ZnGeO3 (space group C2/c) | HSE06 | optical permittivity ε_opt: 3.51 | n: 1.87 | birefringence δ: 0.043 | normal-incidence reflectivity from ε∞: 0.092 | high-frequency polarizability α∞: 6.07 Å³ per formula unit
Cs2LiIr(CN)6 (space group Fm-3m) | r2SCAN (remark: has imaginary modes) | optical permittivity ε_opt: 2.60 | n: 1.61 | birefringence δ: 0.000 | normal-incidence reflectivity from ε∞: 0.055 | high-frequency polarizability α∞: 25.6 Å³ per formula unit | highest polar LO phonon frequency: 2196 cm⁻¹
FeV2O5 (space group Cmcm) | r²SCAN+U and PBEsol+U (remark: has imaginary modes) | optical permittivity ε_opt: 12.4 | n: 3.52 | birefringence δ: 1.175 | normal-incidence reflectivity from ε∞: 0.310 | high-frequency polarizability α∞: 16.9 Å³ per formula unit | highest polar LO phonon frequency: 718 cm⁻¹
Sm3MnGaS7 (space group P63) | HSE06 | optical permittivity ε_opt: 6.50 | n: 2.55 | birefringence δ: 0.042 | normal-incidence reflectivity from ε∞: 0.191 | high-frequency polarizability α∞: 40.1 Å³ per formula unit